{"formula": "beta-Ga2O3", "case": "iron-for-gallium substitution complexed with a nitrogen-for-oxygen substitution (Fe_Ga–N_O), charge +1, spin 5/2, on the Ga site with 6 O at a mean 2.00 Å and the O site with 3 Ga at a mean 1.87 Å, about Cs symmetry, nucleus: Ga with 3 O at 1.83 to 1.86 Å and 1 N at 1.96 Å, 3.39 Å from the atom with the most spin, mean of 2 alike", "xc": "PBEsol on HSE06 geometries", "remark": "the isotropic part lacks core polarization", "A_iso(⁶⁹Ga) [MHz]": 6.81, "Ga-69 dipolar hyperfine constant A_dip (A∥ = A_iso + 2A_dip) [MHz]": 0.73}
{"formula": "the gas-phase dissociation Cu(acac)(NMe3) → Cu(acac) + NMe3", "case": "acac: acetylacetonato", "xc": "ωB97M-V//ωB97X-D3(BJ)", "remark": "not checked against measurements", "BDE at 0 K [eV]": 1.27}
{"formula": "amorphous SiO2 with 4.1 OH/nm²", "case": "band of the Hf-N stretch of N bonded to two C and Hf (mixed with the skeletal bend at N bonded to two C and Hf; the 3rd highest in wavenumber of 3 such; one mode per cell) at the reacting site after the step O-H* + Hf(NEtMe)4 → O-Hf(NEtMe)3* + HNEtMe, 1.5 nm² cell", "xc": "r2SCAN+rVV10", "remark": "not checked against measurements; one small patch, and a learned potential made the glass; the product may have lower forms", "per-cell infrared absorption intensity for light polarized normal to the surface [km/mol]": 1.0}
{"formula": "cubic Mo3Si", "sg": "#223", "case": "copper interstitial defect (Cu_i)", "xc": "DFT (r2SCAN)", "remark": "not checked against measurements", "dissolution energy of Cu, referenced to bulk Cu [eV]": 6.04}